DFT results

According to r2SCAN, In₂RhS₄ in Imma has a highest phonon frequency ω_max of 353 cm-1, an average phonon frequency of 200 cm-1, a Debye temperature from the first moment of the phonon density of states of 384 K, a largest gap in the phonon spectrum of 27 cm-1, a zero-point energy of 37.3 meV atom⁻¹ and a specific isochoric heat capacity cv at T = 298 K of 0.346 kJ/(kg K).

According to r2SCAN, ordered Hf₀.₅Zr₀.₅O₂ in P4̄m2 has a highest phonon frequency ω_max of 735 cm-1, an ωLO,max at Γ of 735 cm-1, an average phonon frequency of 363 cm-1, a Debye temperature from the first moment of the phonon density of states of 696 K, a largest gap in the phonon spectrum of 0 cm-1 and a zero-point energy of 67.4 meV atom⁻¹.

According to r²SCAN+U, FeSbO4 in Cmmm has a highest phonon frequency ω_max of 790 cm-1, an ωLO,max at Γ of 765 cm-1, an average phonon frequency of 392 cm-1, a Debye temperature from the first moment of the phonon density of states of 753 K, a largest gap in the phonon spectrum of 0 cm-1 and a zero-point energy of 73.0 meV atom⁻¹.

At the r2SCAN level, LiSr₃Be₃(BO₃)₃F₄ in R3m shows a highest phonon frequency ω_max of 1386 cm-1, an ωLO,max at Γ of 1386 cm-1, an average phonon frequency of 499 cm-1, a Debye temperature from the first moment of the phonon density of states of 958 K, a largest gap in the phonon spectrum of 217 cm-1 and a zero-point energy of 92.9 meV atom⁻¹.

According to r2SCAN, CsF2 in I4/mmm has a highest phonon frequency ω_max of 423 cm-1, an average phonon frequency of 132 cm-1, a Debye temperature from the first moment of the phonon density of states of 253 K, a largest gap in the phonon spectrum of 236 cm-1, a zero-point energy of 24.6 meV atom⁻¹ and a specific isochoric heat capacity cv at T = 298 K of 0.416 kJ/(kg K).

According to r2SCAN, CaC2-type BaO₂ has a highest phonon frequency ω_max of 912 cm-1, an average phonon frequency of 251 cm-1, a Debye temperature from the first moment of the phonon density of states of 481 K, a largest gap in the phonon spectrum of 552 cm-1, a zero-point energy of 46.6 meV atom⁻¹ and a specific isochoric heat capacity cv at T = 298 K of 0.381 kJ/(kg K).

According to r2SCAN, Ba2LaRuO6 in R-3 has a highest phonon frequency ω_max of 739 cm-1, an average phonon frequency of 270 cm-1, a Debye temperature from the first moment of the phonon density of states of 518 K, a largest gap in the phonon spectrum of 122 cm-1, a zero-point energy of 50.2 meV atom⁻¹ and a specific isochoric heat capacity cv at T = 298 K of 0.344 kJ/(kg K).

According to r2SCAN, Cu₂HgIn₂S₅ in Cm (remark: may be too low, without LO-TO splitting) has a highest phonon frequency ω_max of 338 cm-1.

At the r²SCAN+rVV10 level, Mg(NH₃)₂Br₂ in Pnma shows a highest phonon frequency ω_max of 3521 cm-1.

At the r2SCAN level, In2S3 in R-3c shows a highest phonon frequency ω_max of 341 cm-1, an average phonon frequency of 189 cm-1, a Debye temperature from the first moment of the phonon density of states of 362 K, a largest gap in the phonon spectrum of 0 cm-1, a zero-point energy of 35.1 meV atom⁻¹ and a specific isochoric heat capacity cv at T = 298 K of 0.353 kJ/(kg K).

According to r2SCAN, D03 Ta₃W has a highest phonon frequency ω_max of 183 cm-1, an average phonon frequency of 132 cm-1, a Debye temperature from the first moment of the phonon density of states of 254 K, a largest gap in the phonon spectrum of 0 cm-1, a zero-point energy of 24.6 meV atom⁻¹ and a specific isochoric heat capacity cv at T = 298 K of 0.132 kJ/(kg K).

At the r²SCAN+rVV10 level, anti-PbCl2-type Cs₂S shows a highest phonon frequency ω_max of 214 cm-1, an ωLO,max at Γ of 214 cm-1, an average phonon frequency of 85 cm-1, a Debye temperature from the first moment of the phonon density of states of 163 K, a largest gap in the phonon spectrum of 36 cm-1 and a zero-point energy of 15.8 meV atom⁻¹.